Ca2Bi2Te3SeBr2 (Cm) by PBEsol → excess enthalpy over a mechanical mixture of C2/m CaBiSe$_{2}$Br and C2/m CaBiTe$_{2}$Br 1.470 meV atom⁻¹, direction-averaged hole mass m$_{h}$ (harmonic mean) 4.384 m₀